Computed values

hexagonal antiperovskite Ba3NSb(11-20) surface, 7.6 Å film
functional: RPBE
ionization energy: 1.39 eV

Ca3MgF8 [Pm-3m, cubic]
functional: PET-MAD-S 1.6 (machine-learned potential)
ΔH_f: -4.09 eV/atom

InGaAl2N4 [I-4, tetragonal]
functional: PBE
cell volume per atom: 12.1 Å³ per atom

ZnSiN2 (zinc silicon nitride) [R3m, rhombohedral], (11-20) facet, 6.1 Å film
functional: PBEsol
avg. NN distance r_NN: 1.749 Å
slab thickness between the outermost nuclei: 5.270 Å
shortest interatomic distance: 1.641 Å